Rh3Ru11 in P3m1; rSCAN; electronic density of states near the Fermi level (within about 0.4 eV) 0.927 states/eV per atom
Ir3RuY2Si4 in C222, Al_Si (site 2 of 3), sublattice concentration 1/12; BEEF-vdW; electronic density of states near the Fermi level (within about 0.4 eV) 0.516 states/eV per atom
Ti4SiC2Sb in P-6m2; r2SCAN+SOC; electronic density of states near the Fermi level (within about 0.4 eV) 0.501 states/eV per atom
TiAu2Ga in P4/mmm; PBEsol; electronic density of states near the Fermi level (within about 0.4 eV) 0.691 states/eV per atom; spin polarisation in the vicinity of the Fermi level 0.89 %; largest local spin magnetic moment μ_spin 0.602 μ_B
MgIrCu2 in P4/mmm, neutral Mg-on-Cu antisite, 32-atom cell; PBEsol; electronic density of states near the Fermi level (within about 0.4 eV) 0.471 states/eV per atom
Ga3Pt4Ba2Sb in C222, Pd_Pt (site 1 of 3), sublattice concentration 1/12; HSE06; electronic density of states near the Fermi level (within about 0.4 eV) 0.322 states/eV per atom
Bi2Te3-type In2Te3 in R-3m, Se_In, sublattice concentration 1/14; optB88-vdW; electronic density of states near the Fermi level (within about 0.4 eV) 0.330 states/eV per atom
half-Heusler NiMgSb, In_Mg, sublattice concentration 1/8; HSE06; electronic density of states near the Fermi level (within about 0.4 eV) 0.343 states/eV per atom
AlAu2Mn in P63/mmc; SOGGA; electronic density of states near the Fermi level (within about 0.4 eV) 0.369 states/eV per atom; spin polarisation in the vicinity of the Fermi level -24.89 %; largest local spin magnetic moment μ_spin 4.004 μ_B
cubic perovskite FeBaO3; HISS; electronic density of states near the Fermi level (within about 0.4 eV) 0.088 states/eV per atom; spin polarisation in the vicinity of the Fermi level 99.79 %; largest local spin magnetic moment μ_spin 3.855 μ_B
cubic perovskite FeSrO3 in Pm-3m, Mn_Fe, sublattice concentration 1/8; vdW-DF2; electronic density of states near the Fermi level (within about 0.4 eV) 0.323 states/eV per atom; spin polarisation in the vicinity of the Fermi level -25.97 %; net spin magnetisation per cell 26.36 μ_B; largest local spin magnetic moment μ_spin 2.728 μ_B
Ca3Au4Sn in R-3m, Pt substituting for Au (14-fold site), 1 in 16; PBEsol; electronic density of states near the Fermi level (within about 0.4 eV) 0.400 states/eV per atom
NbTa7N4 in P3m1, neutral V_Ta (site 5 of 7), 48 atoms/cell; HISS; electronic density of states near the Fermi level (within about 0.4 eV) 0.335 states/eV per atom
Sc8C3Se4O in R-3m; HISS; electronic density of states near the Fermi level (within about 0.4 eV) 0.235 states/eV per atom
AgAl in Fd-3m, In substituting for Al, 1 in 16; HSE06; electronic density of states near the Fermi level (within about 0.4 eV) 0.308 states/eV per atom
AlAg3Au4 in P4/mmm, neutral V_Au (13-fold site), 32 atoms/cell; TM; electronic density of states near the Fermi level (within about 0.4 eV) 0.295 states/eV per atom
InZr4C2S in P-6m2, neutral C_i, 32 atoms/cell; r2SCAN+SOC (remark: doubtful: the average over energy may be far from the value at the Fermi level itself, and can even change the other way); electronic density of states near the Fermi level (within about 0.4 eV) 0.328 states/eV per atom
Al4Np in Imma, In_Al (11-fold site), 6.25% In doping; PBEsol (remark: not the ground state); electronic density of states near the Fermi level (within about 0.4 eV) 1.462 states/eV per atom; spin polarisation in the vicinity of the Fermi level 67.87 %; net spin magnetisation per cell 16.58 μ_B; largest local spin magnetic moment μ_spin 3.501 μ_B
Mg4ScSe5 in I4/mmm; LDA; electronic density of states near the Fermi level (within about 0.4 eV) 0.265 states/eV per atom
AlAu3Mn2 in P4mm, Ag_Au (next to 4 Al, 1 Au and 5 Mn), sublattice concentration 1/12; r2SCAN+rVV10; electronic density of states near the Fermi level (within about 0.4 eV) 0.303 states/eV per atom; spin polarisation in the vicinity of the Fermi level -9.87 %; net spin magnetisation per cell 34.68 μ_B; largest local spin magnetic moment μ_spin 4.290 μ_B
Sn2Pt3NiLa4 in Cm; PBEsol; electronic density of states near the Fermi level (within about 0.4 eV) 0.648 states/eV per atom; La2Ni2Sn–La2Pt2Sn mixing energy (Cmmm endmembers as reference) -6.497 meV atom⁻¹
ZnNi14Ta in P4/mmm, neutral O_i, 32 atoms/cell; r2SCAN; electronic density of states near the Fermi level (within about 0.4 eV) 0.963 states/eV per atom; spin polarisation in the vicinity of the Fermi level -62.42 %; net spin magnetisation per cell 13.64 μ_B; largest local spin magnetic moment μ_spin 0.923 μ_B
Pt2TiS2Se4 in P-3m1, P_Se (site 1 of 2), sublattice concentration 1/16; optB88-vdW; electronic density of states near the Fermi level (within about 0.4 eV) 0.414 states/eV per atom
W4BaO12 in Im-3m, Sn_W, sublattice concentration 1/8; optB88-vdW; electronic density of states near the Fermi level (within about 0.4 eV) 0.093 states/eV per atom
In4AgZr5 in P4/mmm, Ge_In (site 1 of 2), sublattice concentration 1/16; r2SCAN; electronic density of states near the Fermi level (within about 0.4 eV) 0.632 states/eV per atom
VNi2Al in Fm-3m, Sn substituting for Al, 1 in 8; GAM; electronic density of states near the Fermi level (within about 0.4 eV) 1.160 states/eV per atom
TaTi3C2N2 in R-3m, Zr_Ta, sublattice concentration 1/4; MS-PBEl; electronic density of states near the Fermi level (within about 0.4 eV) 0.350 states/eV per atom
Pd2Ta in Immm, Ti_Pd, sublattice concentration 1/18; optB88-vdW; electronic density of states near the Fermi level (within about 0.4 eV) 0.686 states/eV per atom
Cu3SbS4 in P-43m, As_S, 25% As doping; OFR2; electronic density of states near the Fermi level (within about 0.4 eV) 0.436 states/eV per atom
Ti2Nb5Mo in I4/mmm, Ta substituting for Nb (8-fold site), 4% Ta; PBEsol; electronic density of states near the Fermi level (within about 0.4 eV) 1.445 states/eV per atom
IrFeYSi2 in I-4m2, Al_Fe, sublattice concentration 1/5; LDA; electronic density of states near the Fermi level (within about 0.4 eV) 0.528 states/eV per atom
CuAu3La2 in Pmm2, neutral La_Au (next to 3 Au), 24 atoms/cell; r2SCAN; electronic density of states near the Fermi level (within about 0.4 eV) 0.715 states/eV per atom